{"formula": "Ru2ZnGe", "sg": "P4/mmm", "case": "neutral Zn-on-Ge antisite (Zn_Ge), 32-atom cell, from the pure elements", "xc": "SevenNet-l3i5 (machine-learned potential)", "energy of formation [eV]": 0.54}
{"formula": "ordered Ge1.5Si1.5N4", "sg": "C2", "case": "neutral Si-site vacancy (V_Si) (site 1 of 2), 28-atom cell, from the pure elements", "xc": "PBE", "energy of formation [eV]": 10.09}
{"formula": "Ta2W", "sg": "P4/mmm", "case": "neutral Ta-site vacancy (V_Ta) (next to 8 W), 24-atom cell, W-rich", "xc": "r2SCAN", "energy of formation [eV]": 5.17}
{"formula": "TiW2", "sg": "Cmmm", "case": "neutral Ti vacancy, 36-atom cell, W-rich", "xc": "PET-OMat-S (machine-learned potential)", "energy of formation [eV]": 3.44}
{"formula": "La2Co2AlAs", "sg": "P4mm", "case": "neutral Al vacancy, 24-atom cell, from the pure elements", "xc": "MACE-MPA-0 (machine-learned potential)", "energy of formation [eV]": 1.95}
{"formula": "Sc2Ge2Te5", "sg": "P-3m1", "case": "neutral Ge interstitial, 36-atom cell, from the pure elements", "xc": "LDA", "remark": "doubtful: it includes the strain energy of another functional's geometry", "energy of formation [eV]": 0.90}
{"formula": "YSc4N5", "sg": "I4/m", "case": "neutral N vacancy (next to 4 Sc and 2 Y), 40-atom cell, from the pure elements", "xc": "MACE-MPA-0 (machine-learned potential)", "energy of formation [eV]": 2.76}
{"formula": "In2GaAs3", "sg": "I-4m2", "case": "neutral As-site vacancy (V_As) (next to 2 Ga and 2 In), 30-atom cell, from the pure elements", "xc": "PBEsol", "remark": "doubtful: it includes the strain energy of another functional's geometry", "energy of formation [eV]": 2.31}
{"formula": "BiSbTe3", "case": "neutral Sb-on-Te antisite (next to 3 Bi and 3 Sb) in a sheet, 20-atom cell, from the pure elements", "xc": "PBE", "remark": "doubtful: it includes the strain energy of another functional's geometry", "energy of formation [eV]": 1.18}
{"formula": "rutile GeO2", "sg": "P42/mnm", "case": "neutral O vacancy, 24-atom cell, O-rich", "xc": "LDA", "remark": "doubtful: it includes the strain energy of another functional's geometry", "energy of formation [eV]": 5.10}
{"formula": "IrWO5", "sg": "Amm2", "case": "neutral O-site vacancy (V_O) (next to 2 Ir and 1 W), 28-atom cell, from the pure elements", "xc": "PBEsol", "energy of formation [eV]": 2.46}
{"formula": "CdAs2O6", "sg": "P-31m", "case": "neutral As-site vacancy (V_As), 27-atom cell, from the pure elements", "xc": "PBEsol", "energy of formation [eV]": 12.06}